Computed values

According to r²SCAN, Ba4Sr in I4/m has a bare plasma frequency ω_pl of 1.75 eV, a root-mean-square Fermi velocity of 3.08 ×10⁵ m/s, a ρ_0 × λ of 52.5 ×10⁻¹⁶ Ω m², a smallest principal plasma frequency of 1.69 eV, a maximum plasma frequency of 1.86 eV and a ρλ product along the best axis of 43.5 ×10⁻¹⁶ Ω m². According to r²SCAN, NbRhPd2 in P4/mmm has a bare plasma frequency ω_pl of 3.37 eV, a root-mean-square Fermi velocity of 4.86 ×10⁵ m/s, a ρ_0 × λ of 26.0 ×10⁻¹⁶ Ω m², a smallest principal plasma frequency of 3.34 eV, a maximum plasma frequency of 3.41 eV and a ρλ product along the best axis of 24.0 ×10⁻¹⁶ Ω m². At the GW (G₀W₀@r2SCAN) level, Lu2Hf2O7 in C2/m shows a Z factor at the valence band edge of 0.78 and a QP weight at the CBM of 0.86. At the r²SCAN level, Ni2HfGe in Cmcm shows a formation energy of -0.58 eV/atom. According to r²SCAN, CaIr3Ga2 in P6/mmm has a Fermi-level DOS projected onto Ca 3d orbitals (per eV per Ca atom) of 0.20, a Fermi-level DOS projected onto Ir 5d orbitals (per eV per Ir atom) of 0.76, a Fermi-level DOS projected onto Ga 4s orbitals (per eV per Ga atom) of 0.059 and a Fermi-level DOS projected onto Ga 4p orbitals (per eV per Ga atom) of 0.36. According to r2SCAN+rVV10, TlMgScCl6 in P-31c has a bulk-to-shear modulus ratio of 2.50, a longitudinal acoustic velocity of 3.28 km s⁻¹, a transverse sound velocity of 1.67 km s⁻¹, an average sound speed v_avg of 1.88 km s⁻¹, a Debye temperature (Θ_D) of 184 K and a minimal lattice thermal conductivity (k_min) of 0.40 W/(m·K). At the r2SCAN+rVV10 level, K2AgYbCl6 in R-3m shows an electron effective mass for density of states calculations of 5.2 mₑ, a N_C (300 K) of 3e+20 cm^-3, a ΔE to next CB (same spin) of 3.98 eV, a hole effective mass of 1.1 mₑ, a valence band DOS mass of 5.7 mₑ and a VB effective density of states at 300 K of 3.4e+20 cm^-3. According to r²SCAN, SrAu6Ge4 in I-42m has an Au 5d orbital occupancy per atom of 9.6, an occupied Au 5d band centre relative to E_F of -5.02 eV, a Ge 4s orbital occupancy per atom of 1.7, an occupied Ge 4s band centre relative to E_F of -8.63 eV, a Ge 4p orbital occupancy per atom of 3.0 and an occupied Ge 4p band centre relative to E_F of -3.62 eV.